| Crystal | Space group | System | Theory | Remark | Width-normalised ballistic conductance for a chemical potential shift of -0.2 eV [G₀/nm] | Width-normalised ballistic conductance for a chemical potential shift of -0.1 eV [G₀/nm] | Width-normalised ballistic conductance for a chemical potential shift of +0.1 eV [G₀/nm] | Width-normalised ballistic conductance for a chemical potential shift of +0.2 eV [G₀/nm] |
|---|---|---|---|---|---|---|---|---|
| TaN | P-6m2 | free-standing 0.72 nm thick (0001) film, 5 atomic layers, both faces Ta-terminated, with 6.7 H atoms/nm² adsorbed in an ordered layer on the top face, 300 K, current along [1-100] | r2SCAN | not checked against measurements; magnetic here, unlike the bulk, perhaps spuriously; functionals differ widely on its moments; not relaxed again in its lowest spin state; another spin state competes | 5.58 | 4.75 | 3.01 | 2.61 |